{"formula": "Ag5InF8 (110) surface", "sg": "C2/m, #12", "case": "terminated by a half-occupied layer of Ag, with Ag and F beneath, from the bulk band edges", "xc": "HSE06", "ionization energy [eV]": 7.75}
{"formula": "Ca2VO3 (10-10) surface", "sg": "P-3m1, #164", "case": "CaO-terminated, with VO beneath, from the bulk band edges", "xc": "HSE06", "ionization energy [eV]": 4.02}
{"formula": "Ag3Hf2F14 (110) surface", "sg": "P-1, #2", "case": "F-terminated, with Ag beneath, from the bulk band edges", "xc": "HSE06", "electron affinity [eV]": 6.39}
{"formula": "Sr2YAlTe5", "sg": "Cmc21", "case": "Sr vacancy, site 4a at 0 0.12 0", "xc": "r2SCAN+rVV10 with HSE06 band edges", "remark": "further charges may be stable", "unpaired electrons (charge +2)": 0.00, "unpaired electrons (charge 0)": 0.00, "unpaired electrons (charge -1)": 1, "unpaired electrons (charge -2)": 0.00}
{"formula": "β-barium metaphosphate (010) surface", "case": "O-terminated, with P and 2 O beneath, from the bulk band edges", "xc": "HSE06", "ionization energy [eV]": 9.89}
{"formula": "LuTe3 (lutetium tritelluride)", "sg": "Cmcm, #63", "xc": "r2SCAN+rVV10", "layer spacing in the crystal [Å]": 12.68, "shortest contact between layers [Å]": 4.29}
{"formula": "BaSiN2", "sg": "Cmce, #64", "case": "Si vacancy", "xc": "r2SCAN with HSE06 band edges", "emission width at 300 K (hole capture at charge -4) [eV]": 0.48}
{"formula": "alpha-cupric pyrophosphate", "sg": "C2/c, #15", "xc": "r²SCAN", "nearest neighbours (P–O) [Å]": 1.50, "nearest neighbours (Cu–O) [Å]": 1.91}